DFT results

r²SCAN+rVV10 run on CuPAsI [No. 25] finished: DOS within ~0.2 eV of EF = 0.353 states/eV per atom, Fermi-surface average of vF = 7.478 10⁵ m/s
GGA-PBEsol run on TaNbRu₂ [No. 123], biaxially strained by +1.6% in the (001) plane finished: DOS within ~0.2 eV of EF = 0.928 states/eV per atom, Fermi-surface average of vF = 3.576 10⁵ m/s, half-trace of the in-plane stress tensor (compression negative) = 5.257 GPa
WC run on W₃Ti [No. 65], same cell size and shape as W₃Mo finished: DOS within ~0.2 eV of EF = 0.770 states/eV per atom, Fermi-surface average of vF = 4.708 10⁵ m/s
GGA-PBEsol run on AuAg₂PdIn [No. 160], under biaxial strain of -3.6% in the (0001) plane, other dimensions fixed finished: DOS within ~0.2 eV of EF = 0.293 states/eV per atom, elastic strain energy = 40.15 meV atom⁻¹, half-trace of the in-plane stress tensor (compression negative) = -11.61 GPa
GGA-PBE run on Heusler LuCu2In [Fm-3m], at 15 GPa finished: DOS within ~0.2 eV of EF = 0.309 states/eV per atom, Fermi-surface average of vF = 7.050 10⁵ m/s
LDA (VWN) run on Hf₃ZrC₃N [No. 47] finished: DOS within ~0.2 eV of EF = 0.188 states/eV per atom
r²SCAN run on MgMo₄Al [No. 12], biaxially strained by +2.4% in the (001) plane finished: DOS within ~0.2 eV of EF = 0.691 states/eV per atom, elastic strain energy = 13.07 meV atom⁻¹, half-trace of the in-plane stress tensor (compression negative) = 5.572 GPa
GGA-PBEsol run on hafnium carbide [No. 225], same cell size and shape as NbC finished: DOS within ~0.2 eV of EF = 0.137 states/eV per atom
GGA-PBEsol run on Ce2MnN2Cl2 [I4/mmm] finished: DOS within ~0.2 eV of EF = 1.469 states/eV per atom, spin polarization P close to the Fermi level = 59.26 %, largest single-site spin moment (m_max) = 0.492 μ_B
GGA-PBE run on CoCu₂Ni [No. 65], same cell size and shape as CoPt₂Ni finished: DOS within ~0.2 eV of EF = 1.507 states/eV per atom, Fermi-surface average of vF = 1.973 10⁵ m/s, spin polarization P close to the Fermi level = -75.99 %, largest single-site spin moment (m_max) = 1.805 μ_B, Drude ħω_p (rms average over x, y and z) = 5.237 eV, ⟨ρλ⟩ (orientational average) = 7.650 10⁻¹⁶ Ω m²
WC run on fcc copper finished: DOS within ~0.2 eV of EF = 0.298 states/eV per atom, Fermi-surface average of vF = 10.90 10⁵ m/s, second-order elastic constant C11 = 205.8 GPa, second-order elastic constant C12 = 163.1 GPa, second-order elastic constant C44 = 105.0 GPa; vs expt.: C11 168 GPa (single crystal, 300 K), C12 121 GPa (single crystal, 300 K), C44 75.3 GPa (fcc, single crystal, 298 K)
r²SCAN run on hcp hafnium [No. 194], under uniaxial strain of -1% in the [112̄0] direction finished: DOS within ~0.2 eV of EF = 0.661 states/eV per atom, Fermi-surface average of vF = 4.598 10⁵ m/s, elastic strain energy = 1.115 meV atom⁻¹, axial stress under uniaxial loading (tensile positive) = -1.555 GPa
LAK run on CoNiAl2 [P4/mmm], +2.4% biaxial strain in the (100) plane, other dimensions held finished: DOS within ~0.2 eV of EF = 0.538 states/eV per atom, Fermi-surface average of vF = 3.850 10⁵ m/s
r²SCAN+rVV10 run on B2 NiAl [Pm-3m], at 8 GPa finished: DOS within ~0.2 eV of EF = 0.380 states/eV per atom, Fermi-surface average of vF = 7.798 10⁵ m/s, Drude ħω_p (rms average over x, y and z) = 7.502 eV, ⟨ρλ⟩ (orientational average) = 7.120 10⁻¹⁶ Ω m²
TPSS run on famatinite (Cu₃SbS₄), biaxially strained by -1.5% in the (100) plane finished: DOS within ~0.2 eV of EF = 0.167 states/eV per atom
GGA-PBE run on Hf₂PdH₂ [No. 139], under biaxial strain of +3% in the (001) plane, other dimensions fixed finished: DOS within ~0.2 eV of EF = 0.731 states/eV per atom, half-trace of the in-plane stress tensor (compression negative) = 7.801 GPa
GGA-PBE run on LaLi₆Sc [No. 166] finished: DOS within ~0.2 eV of EF = 1.268 states/eV per atom, second-order elastic constant C11 = 26.60 GPa, second-order elastic constant C12 = 20.93 GPa, second-order elastic constant C13 = 15.58 GPa, second-order elastic constant C33 = 27.27 GPa, second-order elastic constant C44 = 0.31 GPa
GGA-PBEsol run on CrNiSe₂ [No. 164], under uniaxial strain of +1.6% in the [11̄00] direction finished: DOS within ~0.2 eV of EF = 0.646 states/eV per atom, spin polarization P close to the Fermi level = 53.41 %, largest single-site spin moment (m_max) = 2.602 μ_B, elastic strain energy = 1.246 meV atom⁻¹, axial stress under uniaxial loading (tensile positive) = 1.489 GPa
DFT-LDA run on MnP-type iron arsenide (remark: doubtful) finished: DOS within ~0.2 eV of EF = 0.321 states/eV per atom
RPBE run on Si3GeSn2 [Imm2], -2% biaxial strain in the (001) plane finished: DOS within ~0.2 eV of EF = 0.097 states/eV per atom
WC run on TlGaBi₂ [No. 123], external pressure of 6 GPa (remark: doubtful) finished: DOS within ~0.2 eV of EF = 0.403 states/eV per atom
GGA-PBE run on NbGeSb [No. 129], under uniaxial strain of +3% in the [110] direction finished: DOS within ~0.2 eV of EF = 0.288 states/eV per atom
r²SCAN run on Fe₅Co₃Pd₂ [No. 123] finished: DOS within ~0.2 eV of EF = 0.461 states/eV per atom, spin polarization P close to the Fermi level = -49.97 %, largest single-site spin moment (m_max) = 3.049 μ_B
PW91 run on B11 TiCu, external pressure of 20 GPa finished: DOS within ~0.2 eV of EF = 0.537 states/eV per atom, Fermi-surface average of vF = 4.250 10⁵ m/s
GGA-PBE run on FeIrPtNi [P2/m], on the lattice of FeCoPtNi finished: DOS within ~0.2 eV of EF = 1.080 states/eV per atom, Fermi-surface average of vF = 3.520 10⁵ m/s, spin polarization P close to the Fermi level = -22.12 %, largest single-site spin moment (m_max) = 2.600 μ_B
PBE+D3(BJ) run on 1T-PtSe2 [P-3m1], -3% uniaxial strain along [1-100] finished: DOS within ~0.2 eV of EF = 0.242 states/eV per atom, elastic strain energy = 7.514 meV atom⁻¹, axial stress under uniaxial loading (tensile positive) = -3.912 GPa
GGA-PBE run on SnBi [No. 119] finished: DOS within ~0.2 eV of EF = 0.540 states/eV per atom, Fermi-surface average of vF = 10.52 10⁵ m/s, structural energy difference relative to the Cmce form = 2.49 meV atom⁻¹
GGA-PBE run on V₃C₂F [No. 115], biaxially strained by +2.4% in the (001) plane finished: DOS within ~0.2 eV of EF = 0.871 states/eV per atom, spin polarization P close to the Fermi level = 36.20 %, largest single-site spin moment (m_max) = 0.767 μ_B, half-trace of the in-plane stress tensor (compression negative) = 6.873 GPa
DFT-LDA run on PbTaO₃ [No. 221], external pressure of 20 GPa finished: DOS within ~0.2 eV of EF = 0.376 states/eV per atom
WC run on diniobium carbide [No. 164], biaxially strained by -0.5% in the (0001) plane finished: DOS within ~0.2 eV of EF = 0.465 states/eV per atom
GGA-PBE run on PdPt₅Ge₃ [No. 38], external pressure of 12 GPa finished: DOS within ~0.2 eV of EF = 0.212 states/eV per atom
GGA-PBE run on Fe₂RhNi [No. 123], uniaxially strained by +1.5% along [001], zero transverse strain finished: DOS within ~0.2 eV of EF = 1.087 states/eV per atom, spin polarization P close to the Fermi level = -75.16 %, largest single-site spin moment (m_max) = 3.184 μ_B, elastic strain energy = 2.287 meV atom⁻¹, axial stress under uniaxial loading (tensile positive) = 3.931 GPa